Calculated properties

Crystal & Case & Functional & Remark & Result \\
\hline
N_O near the a-SiO$_2$/a-InGaZnO$_4$ interface & a-InGaZnO$_4$ side, 3.0 Å from interface 1, local coordination 1 Ga + 1 In + 2 Zn & HISS & one site in one model; a metastable level in HSE06; the glass itself may hold the carrier; includes a wider rearrangement of the stack; not converged with the cell's size; an unsure charge correction; its depth differs with its charge; the same calculation in HSE06 missed its lab check & +4/+3 trap level above the valence band edge of amorphous InGaZnO$_4$ 3.29 eV; +3/+2 trap level above the valence band edge of amorphous InGaZnO$_4$ 3.05 eV \\
Mg_Al near the a-Al$_2$O$_3$/a-InGaZnO$_4$ interface & z = 0.5 Å into a-Al$_2$O$_3$ (z = 0 at interface 2), bonding neighbors: 4 O & HSE06 & one site in one model; involves a charge at which the stack's own anions bond to each other; this method missed its lab check & +1/-1 trap level above the valence band edge of amorphous InGaZnO$_4$ 1.19 eV; thermodynamic transition level (+1/-1), energy below the conduction band minimum of amorphous InGaZnO$_4$ 1.43 eV; +1/-1 trap level above the valence band edge of amorphous Al$_2$O$_3$ 1.04 eV; thermodynamic transition level (+1/-1), energy below the conduction band minimum of amorphous Al$_2$O$_3$ 4.40 eV \\